DFT results

## Ba1 Ga1 Gd1 O7 Zn3 in P63mc
DFT-r2SCAN results
EFG V_zz (Ga): 2.12 ×10²¹ V/m²
η of the EFG at Ga: 0.00
magnitude of e²qQ/h at the Ga site: 8.78 MHz
highest-frequency Ga NQR line: 4.39 MHz

## B4 Cr3 Ta2 in P21/c
DFT-r2SCAN results
shear modulus G: 225 GPa
Young's modulus (Y): 544 GPa
Poisson's ratio ν: 0.21
volumetric mass density: 10.5 g/cm³
modulus of hydrostatic compression: 308 GPa
universal anisotropy: 0.05